DFT results

When Sr₂Zn₃Al [Cm] is calculated with DFT (r2SCAN), the ε′(633 nm) is -9.0 and the absorptive part ε_2 of the complex permittivity for 633 nm light is 22.
We ran DFT (r2SCAN) on PuHfF₇ [P2₁] and found that its Pu-site μ_spin magnitude (incl. SOC) is 4.23 μB and its total spin moment (SOC included) is 4.86 μB per formula unit.
When V6Ga2Al [P-1] is calculated with DFT (r2SCAN), the average imaginary part of the interband relative permittivity (800–2500 nm) is 43.
When HfTiCoCu [F4̄3m] is calculated with DFT (r2SCAN), the Hf 5d partial density of states at the Fermi level per eV per Hf atom is 0.46, the Ti 3d partial density of states at the Fermi level per eV per Ti atom is 0.76, the Co 3d partial density of states at the Fermi level per eV per Co atom is 0.16 and the Cu 3d partial density of states at the Fermi level per eV per Cu atom is 0.097.
We ran DFT (r2SCAN) on Ca₃Pd₄In₂ [C2/m] and found that its Im ε_inter at ħω = 3 eV is 5.9 and its Im ε_inter at ħω = 5 eV is 4.6.
We ran r2SCAN+rVV10 on CaZn₂Cl₆ [C2/m] and found that its effective electron mass in the b direction is 0.38 mₑ, its electron effective mass m_e* at 14° to [101̄] is 0.57 mₑ and its m_e* along [101] is 0.80 mₑ.
We ran DFT (r2SCAN) on LaAuZn₂Ge [I4mm] and found that its avg. Bader vol. (La) is 22.4 Å^3, its avg. Bader vol. (Au) is 25.8 Å^3, its avg. Bader vol. (Zn) is 15.4 Å^3 and its avg. Bader vol. (Ge) is 22.0 Å^3.
When Mo₃NiB₃ [Cmcm] is calculated with DFT (r2SCAN) (remark: metallic, and in good metals electrons carry most of the heat), the electronic thermal conductivity LσT at room temperature (Wiedemann–Franz) is 31 W/(m K), the B/G ratio is 1.58, the v_l is 8.19 km s⁻¹, the transverse acoustic velocity is 4.80 km s⁻¹, the mean sound speed is 5.32 km s⁻¹, the Debye temperature (Θ_D) is 729 K and the κ_L,min is 2.1 W/(m K).